DFT results

RhGeO4 (space group Cmmm) by DFT-r2SCAN -> calculated E$_{g}$ 0.0 eV